formula & space group & method & result \\
\hline
In$_{4}$Sr & No. 12 & r²SCAN & crystal density 6.23 g/cc; formation energy with respect to competing phases -14 meV/atom; cohesive energy per atom 2.69 eV atom⁻¹; N(E$_{F}$) 0.16 per eV per atom \\
TaNBr & No. 59 & r2SCAN+rVV10 & enthalpy of formation -1.18 eV atom⁻¹ \\